According to r2SCAN, an O atom (bonded to 2 In and 1 Zn; 3.93 Å from the defect) at an O vacancy holding two H (charge 0; as two H on metals; the missing O was bonded to 4 Zn; nearest metals Zn at 1.9 Å, Zn at 1.9 Å, Zn at 1.9 Å, Zn at 2.2 Å and Ga at 3.5 Å) in amorphous In-Ga-Zn oxide (In:Ga:Zn = 5:1:6) (remark: such values missed their lab check; a learned potential made the glass) has a ¹⁷O quadrupolar coupling constant C_Q of 4.09 MHz and an asymmetry parameter of the nuclear quadrupole interaction of 0.20. At the harmonic transition-state theory on rev-vdW-DF2 level, the reaction Zr(cyclo[C(CH2)CHCHCHCH])* → Zr* + cyclo[C(CH2)CHCHCHCH]* on Al-terminated D023-ZrAl3(110) (remark: this method missed its lab check on barriers; a much lower path may exist) shows a log10 of the forward rate coefficient in s⁻¹ at 200 °C of -13.9, a log10 of the forward rate coefficient in s⁻¹ at 300 °C of -9.3, a log10 of the forward rate coefficient in s⁻¹ at 400 °C of -6.0 and a log10 of the reverse rate coefficient in s⁻¹ per surface site at 300 °C, for unit coverages of the reacting species of 7.2. According to transition-state theory on r2SCAN+rVV10, the reaction O-Fe(C5H5)* + H2S → O-Fe(SH)* + CpH (co-reactant's ligand exchange; following O-H* + FeCp2 → O-Fe(C5H5)* + CpH; the grafted Fe is bonded to one O and one OH of the surface) on α-cristobalite SiO2(101) with 4.9 single silanols per nm² (1.63 nm² cell) (remark: this method missed its lab check on barriers; the products lie above the transition state) has a log₁₀ of the first-order rate constant for reaction from the adsorbed state, in s⁻¹, at 300 °C of 8.4 and a log₁₀ of the first-order rate constant for reaction from the adsorbed state, in s⁻¹, at 400 °C of 9.0. According to vdW-DF2, Ti(OiPr)4 adsorbed on bare TiN(111), ending in Ti (non-dissociative adsorption, θ = 0.68 nm⁻²) (remark: may include a change of the slab's magnetic state; at best metastable, as a reacted form is lower in r2SCAN+rVV10) has a shortest adsorbate Ti–surface Ti bond length of 2.70 Å. At the level of a collision-limit estimate on CCSD(T)//PBE0-D3(BJ), the gas-phase reaction Ge(Me-amd)2 → Ge(Me-amd) + Me-amd (Me-amd: N,N'-dimethylacetamidinato) (remark: not checked against measurements; the program warned about an electronic state) shows a log10(k∞,max/s⁻¹) at 200 °C of -12.6, a log10(k∞,max/s⁻¹) at 300 °C of -6.8 and a log10(k∞,max/s⁻¹) at 400 °C of -2.7. According to LAK on r2SCAN geometries, an O atom (bonded to 3 In; 3.95 Å from the defect) at an O vacancy holding one H (charge -1; as H on metal; the missing O was bonded to 4 In; nearest metals In at 2.0 Å, In at 2.1 Å, In at 2.3 Å, In at 2.4 Å and In at 3.8 Å) in amorphous ternary oxide containing indium and gallium in a mole ratio of 1 to 1 (remark: such values missed their lab check; a learned potential made the glass; it may ionize in a larger cell; metals trap two of the electrons, and in HSE06 such forms are almost never as stable as charge +1) has a ¹⁷O quadrupolar coupling constant C_Q of 4.59 MHz. At the LAK ΔSCF on r2SCAN geometries level, a Ti atom (bonded to 1 O at 2.04 Å, 1 C at 2.07 Å and 4 N at 2.08 to 2.26 Å; bonded to the added C; in the electrode's outer plane) at C on N's site (in the electrode's outer plane) in a stack of MIM structure with a monoclinic HfO₂(010) dielectric and TiN(001) electrodes (remark: atoms' shifts narrowly missed their lab check; one small model of the interface; the stack has a lower, rebuilt form) shows a Ti 2p3/2 XPS peak position in binding energy (E_F = 0, calibrated to one measured peak) of 455.45 eV and an E_B(Ti 2p) − mean E_B(Ti 2p, defect-free electrode interior) of 0.48 eV. At the r2SCAN ΔSCF level, an In atom (with a share of the trapped electrons; neighbours O at 2.16, 2.21 and 2.48 Å; nearest metal In at 2.97 Å; 3.63 Å from the defect) at an O vacancy holding one H (charge -1; as H on metal; the missing O was bonded to 1 In, 2 Ga and 1 Zn; nearest metals Ga at 1.8 Å, Ga at 2.2 Å, In at 2.5 Å, Ga at 3.0 Å and Zn at 3.2 Å) in a-InGaZnO (In:Ga:Zn = 3:2:1) (remark: not checked against measurements; a learned potential made the glass; it may ionize in a larger cell; metals trap two of the electrons, and in HSE06 such forms are almost never as stable as charge +1; includes a lasting rearrangement of the glass; without the cell's charged background, about 0.2 eV higher per unit of positive charge) shows a ΔBE(In 3d) relative to the In mean in the defect-free film of -0.07 eV.